r2SCAN meta-GGA gives rhombohedral In2ZnGeO6 in R3, no. 146 a ρ of 6.87 g/cm^3, a signed distance to the hull of all other phases (positive above) of 45 meV per atom and a cohesive energy of 4.46 eV/atom.